Crystal; Space group; System; Method; Remark; Surface energy σ [J m⁻²]
Cu3Sn (0001) surface; P63/mmc, #194; film thickness 8.5 Å; vdW-DF-cx; doubtful: it includes the strain energy of another functional's geometry; 1.26
InGaO3 (11-20) surface; R3c, #161; film thickness 5.3 Å; DFT-PBE; doubtful: it includes the strain energy of another functional's geometry; 0.96
TiTaAl4 (0 1 0) surface; Amm2, #38; film thickness 3.9 Å; MACE-MPA-0 (machine-learned potential); -; 1.81
ordered Hf0.5Ti0.5O2 (1 0 0) surface; C2/m, #12; film thickness 5.0 Å; WC; doubtful: it includes the strain energy of another functional's geometry; 1.34
Zn2Al3 (0 0 1) surface; C2/m, #12; film thickness 6.0 Å; DFT-PBEsol; -; 1.07
ordered GeS0.5Te0.5 (0 1 0) surface; Cm, #8; film thickness 11.9 Å; DFT-PBEsol; -; 0.32
alpha-strontium disilicide (0 0 1) surface; -; film thickness 8.1 Å; PET-OMat-S (machine-learned potential); -; 0.70
Ni2GeSi; P21; (100) surface, 13.7 Å film; DFT-PBEsol; -; 0.77
zinc germanate (1 1 0) surface; I-42d, #122; film thickness 12.6 Å; PET-OMAD-S (machine-learned potential); -; 0.91
LiBC5; Amm2; (010) surface, 3.8 Å film; DFT-PBE; -; 3.48
TaNb2P3 (0 1 0) surface; Cc, #9; film thickness 7.0 Å; WC; doubtful: it includes the strain energy of another functional's geometry; 2.65
SrAl2Si2 (10-11) surface; P-3m1, #164; film thickness 13.1 Å; PBE+D3; doubtful: it includes the strain energy of another functional's geometry; 1.10